Simulation summary

compound & space group & case & method & remark & result \\
\hline
Ag$_2$CaGe$_2$ & I4/mmm & - & r2SCAN & - & magnetization M 0.00 μB per atom \\
In$_9$Ni$_4$Pr$_{11}$ & Cmmm & - & r²SCAN+rVV10 & - & ρ 7.53 g/cm^3; signed distance to the hull of all other phases (positive above) -7 meV per atom; total density of states (TDOS) at E$_F$ 0.59 per eV per atom \\
Al$_{15}$NiGe$_{16}$O$_{48}$ & C2 & - & r2SCAN & - & formation energy -2.39 eV/atom \\
MnIn17Al18P36 & Pm & - & PBEsol & - & ρ 3.69 g/cm^3; signed distance to the hull of all other phases (positive above) 43 meV per atom; total density of states (TDOS) at E$_F$ 0.06 per eV per atom \\
costibite (CoSbS) & - & - & r²SCAN+rVV10 & - & surface energy γ of the lowest-energy face in its most stable termination 0.86 J/m2 \\
YIrO4 & P2/c & - & r2SCAN & - & B$_0$ 143 GPa \\
In$_3$AsSe$_6$ & Pm & elements: metals & r²SCAN+rVV10 & - & lowest formation energy of an A$_B$ + B$_A$ antisite defect pair -0.50 eV \\
IrRe$_5$Ti$_6$ & Immm & - & r2SCAN & - & shear modulus G 102 GPa; Young's modulus (Y) 268 GPa \\
YMgNi4 & F-43m & - & r2SCAN & the magnetic order is undecided & magnetization M 0.08 μB per atom \\
CuSr & P6$_3$/mmc & - & r²SCAN+rVV10 & - & B$_0$ 26 GPa \\
Te$_3$SeO$_8$ & P-1 & - & r²SCAN+D4 & - & ρ 5.55 g/cm^3; signed distance to the hull of all other phases (positive above) -5 meV per atom \\
NbAlO$_4$ & Pbcn & - & r2SCAN & - & mean atomic volume 10.0 Å³/atom \\